Task: estimate the HSE06//r2SCAN+rVV10 result for diamond(100)-(2×1), with one H on each dimer atom, after replacing 7.9 H per nm² by F (lateral cell area of 1.01 nm²) (remark: r2SCAN+rVV10 missed its lab check on level shifts).
Answer: shift of the vacuum level from the unmodified surface (against the potential deep in the slab) 2.47 eV

Q: What does r2SCAN+rVV10 give for a rearranged form of amorphous Si3N4 with F and NH, after replacing 5.2 N per nm² by 3 F each (lateral cell area of 1.16 nm²) (remark: a rebuilt layer, which a real surface needn't reach; one patch of a glass that a learned potential made)?
A: The shift of the vacuum level from the unmodified surface (against the potential deep in the slab) is 1.03 eV.